Simulation summary

bare W(110) surface, ordered monolayer of the phosphonic acid C10H6F17O3P (R-PO(OH)2 → RPO3H* + ½ H2, R = 1H,1H,2H,2H-perfluorodecyl), Γ = 2.36 molecules nm⁻², 1/cell by rev-vdW-DF2 (remark: this kind of calculation missed its lab check; such tilts were far too large) -> tilt of the tails from the surface normal 54 degrees
bare anatase TiO2(101), ordered monolayer of the phosphonic acid C12H27O3P (R-PO(OH)2 → RPO3H* + H*, R = dodecyl, H* on a surface anion), 2.58 molecules per nm², 1 per cell by rev-vdW-DF2 (remark: this kind of calculation missed its lab check; such tilts were far too large) -> tilt of the tails from the surface normal 64 degrees